Calculated properties

With PET-OMAD-S (machine-learned potential), we obtain for Hg8SeTe7 (Pmm2) (+1.2% biaxial strain in the (001) plane) an energy relative to the unstrained cell of 0.812 meV/atom and a mean in-plane stress, positive in tension of 0.316 GPa.
With PBEsol, we obtain for CaTiGe2O7 (C2) (+1% biaxial strain in the (001) plane) an energy relative to the unstrained cell of 1.230 meV/atom and a mean in-plane stress, positive in tension of 1.735 GPa.